At the HSEsol level, the (0001) facet of trigonal ordered W0.5Mo0.5Ru3 (No. 164) (t_film = 8.6 Å) (remark: doubtful: it includes the strain energy of another functional's geometry) shows a surface formation energy of 2.96 J/m².
According to HISS, a neutral He(i) center in monoclinic RbAgInCl6 (No. 5) (periodic cell with 27 atoms) (remark: doubtful: the average over energy may be far from the value at the Fermi level itself, and can even change the other way) has a D(E) averaged from about 0.4 eV below to about 0.4 eV above EF of 0.298 states/eV per atom.
At the DFT (PBEsol) level, tetragonal ordered Ba0.5Sr0.25Ca0.25O (No. 123) (remark: doubtful: two programs disagree under PBEsol) shows an E_mix (ref. Sr3CaO4 and Ba3CaO4, both Pm-3m) of 27.88 meV per atom.
According to DFT (PBEsol), a neutral V(Ti) center (3-fold site) in orthorhombic Ti7As2S2 (No. 44) (periodic cell with 33 atoms) has a D(E) averaged from about 0.4 eV below to about 0.4 eV above EF of 0.754 states/eV per atom.
According to DFT (PBEsol), a (100) surface slab of BaInP (≈8-Å-thick layer with the outermost Ba substituted by Sr, indices in the ordered crystal's lattice basis) has a mean nearest-neighbour (NN) spacing of 2.646 Å, a vertical height h between the lowest and highest atoms of 5.778 Å and a shortest interatomic distance between a substituted site and the remainder of the film of 2.825 Å.
According to DFT (PBEsol), the (11-20) surface of PtAu3 (P-6m2) (4.2 Å film) (remark: doubtful) has a D(E) averaged from about 0.2 eV below to about 0.2 eV above EF of 0.648 states/eV per atom.
According to r2SCAN+rVV10, orthorhombic Hf2NbZr3GeSi2 (No. 38) has a D(E) averaged from about 0.4 eV below to about 0.4 eV above EF of 0.404 states/eV per atom.
According to hybrid DFT (HSE06), a neutral V(S) center (site 2 of 2) in monoclinic La4PtSeS2 (No. 10) (32 atoms per supercell, pure elements as reference) (remark: doubtful: it includes the strain energy of another functional's geometry) has a defect formation energy of 5.01 eV.
At the DFT (r2SCAN) level, C substituting for B in AlB2-type PuB2 (P6/mmm) (1 in 24) (remark: not the ground state; doubtful: it includes the strain energy of another functional's geometry) shows a substitution energy of -0.11 eV.
At the MACE-MPA-0 (machine-learned potential) level, the (100) facet of tetragonal Ti8In (No. 139) (t_film = 4.4 Å) shows a surface formation energy of 1.95 J/m².
According to DFT (PBEsol), a neutral Sc vacancy in Sc3Cu4Sn2 (P31m) (27-atom cell) has a D(E) averaged from about 0.4 eV below to about 0.4 eV above EF of 0.625 states/eV per atom.
At the HSE12 level, AgCuGa4 (P4/mmm) shows a D(E) averaged from about 0.4 eV below to about 0.4 eV above EF of 0.237 states/eV per atom.
According to DFT (LDA), the (010) facet of orthorhombic ordered MgS0.5Se0.5 (No. 59) (t_film = 10.6 Å) has an electron affinity of 3.26 eV.
According to r2SCAN+SOC, tetragonal NbSi7C8 (No. 115) has a D(E) averaged from about 0.4 eV below to about 0.4 eV above EF of 0.263 states/eV per atom.
According to DFT (PBEsol), a Fe(Sn) center in hexagonal Cu3Sn (No. 194) (on 1 of 6 sublattice sites) has a substitution energy of 1.15 eV.
According to DFT (PBEsol), a neutral V(Te) center (next to 3 Zn) in a sheet of SnZnTe2 (periodic cell with 36 atoms) has a calculated widest gap in the density of states around EF of 0.689 eV and a calculated energy gap between occupied and unoccupied states of 0.264 eV.
According to DFT (r2SCAN), the (100) facet of tetragonal Rh4Ni5 (No. 139) (t_film = 7.7 Å) has a D(E) averaged from about 0.2 eV below to about 0.2 eV above EF of 1.042 states/eV per atom, a spin polarisation near the Fermi level of -51.15 % and a largest local magnetic moment (spin contribution) of 1.190 μB.
At the DFT (PBEsol) level, a Ni(Ag) center in tetragonal AuAg2In (No. 139) (on 1 of 18 sublattice sites) shows a D(E) averaged from about 0.4 eV below to about 0.4 eV above EF of 0.309 states/eV per atom.
According to DFT (PBEsol), a neutral Zr-on-V antisite in ZrVO4F (C2/m) (28-atom cell) has a M_tot per cell of 1 μB and a largest local magnetic moment (spin contribution) of 0.294 μB.
At the BEEF-vdW level, the (100) facet of tetragonal PtIn5 (No. 140) (t_film = 10.5 Å) shows a D(E) averaged from about 0.2 eV below to about 0.2 eV above EF of 0.550 states/eV per atom.
At the DFT (r2SCAN) level, monoclinic ordered In0.4Ga0.6As (No. 8) shows a lattice constant a of 7.145 Å, a unit-cell parameter b of 20.72 Å and a cell length c of 4.127 Å.
According to DFT (PBEsol), a (10-10) surface slab of LiTl2TiCl6 (≈12-Å-thick layer with the outermost Cl substituted by F, indices in the ordered crystal's lattice basis) (remark: doubtful: the result may have an error that comes from the set-up or the analysis) has a largest local magnetic moment (spin contribution) of 0.664 μB.
At the B1WC level, bandylite (H4CuBO4Cl) shows a calculated widest gap in the density of states around EF of 2.638 eV, a calculated energy gap between occupied and unoccupied states of 2.622 eV and a largest local magnetic moment (spin contribution) of 0.746 μB.
According to r2SCAN+rVV10, the (11-20) facet of trigonal HfTi2SiC4 (No. 156) (t_film = 5.0 Å) has a calculated E_gap of 0.65 eV.
According to r2SCAN+D3(BJ), the (010) facet of monoclinic Ti2WCu4Al (No. 11) (t_film = 8.4 Å) has a vacuum work function of 3.85 eV.
According to r2SCAN+D3(BJ)-ATM, the (100) facet of tetragonal Y2InSn2 (No. 127) (t_film = 3.9 Å) (remark: doubtful) has a D(E) averaged from about 0.2 eV below to about 0.2 eV above EF of 0.887 states/eV per atom.
At the DFT (r2SCAN) level, rhombohedral ScRu2CoGa4 (No. 166) shows a lattice constant a of 4.245 Å and a cell length c of 21.66 Å.
At the PBEsol+DMFT level, a Hg(In) center (4-fold site) in rhombohedral MgMnIn4S8 (No. 160) (on 1 of 8 sublattice sites) (remark: not the ground state) shows a largest long-lived d-shell local moment in the paramagnetic state of 4.450 μB and a max. d-shell μ_inst of 4.500 μB.
According to DFT (PBEsol), As substituting for V in α-V2O5 (Pmmn) (6.25% As) has a calculated widest gap in the density of states around EF of 1.492 eV and a calculated energy gap between occupied and unoccupied states of 1.492 eV. Measurements on undoped V2O5 (Pmmn) find a band gap of 2.3 eV.
According to r2SCAN+rVV10, rhombohedral ordered Cs1.5Na1.5As (No. 166) has a calculated widest gap in the density of states around EF of 0.571 eV and a calculated energy gap between occupied and unoccupied states of 0.571 eV.
According to hybrid DFT (HSE06), tetragonal Ir8In (No. 139) has a D(E) averaged from about 0.2 eV below to about 0.2 eV above EF of 0.835 states/eV per atom.
According to DFT (r2SCAN), the (11-20) surface of V2AlN (P63/mmc) (5.7 Å film) has a mean nearest-neighbour (NN) spacing of 2.101 Å, an extent of the slab's atomic coordinates along the surface normal of 4.509 Å and a minimum distance between any two atoms of 1.854 Å.